{"compound": "CrCo3S4Br4", "system": "atomically thin sheet", "method": "PBE", "D(E) averaged from about 0.4 eV below to about 0.4 eV above EF [states/eV per atom]": 0.297, "spin polarisation of the electronic states near the Fermi level [%]": 10.96, "maximum atom-resolved spin moment [μB]": 2.559, "mixing enthalpy ΔH_mix with respect to CrSBr and CoSBr in the same 2D structure [meV atom⁻¹]": 26.05}
{"compound": "ZrVS2Se2", "space_group": "Pm", "system": "sheet, 2 layers", "method": "vdW-DF-C09", "magnetic moment [μB/atom]": 0.2}
{"compound": "W2ZrMoTe8", "space_group": "Pm, No. 6", "method": "r²SCAN+D3(BJ)+SOC", "remark": "doubtful: it includes the strain energy of another functional's geometry", "E_mix (ref. WMoTe4 and WZrTe4, both Pmn21) [meV atom⁻¹]": 11.89}
{"compound": "RuMo3Si8", "space_group": "Cmmm", "system": "neutral Si vacancy (next to 3 Mo, 1 Ru and 4 Si), 24-atom cell, from the pure elements", "method": "PW91", "remark": "doubtful: it includes the strain energy of another functional's geometry", "ΔEf [eV]": 1.2}